First-principles data

Compound, Space group, Case, Method, Remark, E_form [eV]
MgPb₃S₂Se₂, Pmm2, "V_S⁰ (next to 6 Pb), 32-atom cell, from the pure elements", HSE06, doubtful: it includes the strain energy of another functional's geometry, 2.04
K₂NaSbCl₆, R3, "Sb_Cl⁰ (site 1 of 2), 30-atom cell, from the pure elements", r2SCAN, -, 3.44
Hg2Zn5Te7, R3m, "neutral Te interstitial, 42-atom cell, from the pure elements", HSE06, doubtful: it includes the strain energy of another functional's geometry, 2.27
W₃MoS₂Te₆, Pmm2, "V_S⁰, 24-atom cell, from the pure elements", HSE06, doubtful: it includes the strain energy of another functional's geometry, 3.67
Ta₂RuNiSi₂, R3m, "V_Ta⁰ (next to 1 Ni and 3 Ru), 24-atom cell, from the pure elements", MS1, doubtful: it includes the strain energy of another functional's geometry, 3.09
Hf₃Zr₃AlBi₂, P-62m, "Zr_Bi⁰, 27-atom cell, from the pure elements", HSE06, doubtful: it includes the strain energy of another functional's geometry, 3.72
Pb₄CdS₅, Immm, "Pb_S⁰ (site 1 of 3), 30-atom cell, from the pure elements", HSE06, doubtful: it includes the strain energy of another functional's geometry, 3.73
HfTiGe₂O₈, Imm2, "Hᵢ⁰, 24-atom cell, from the pure elements", PBEsol, -, 0.26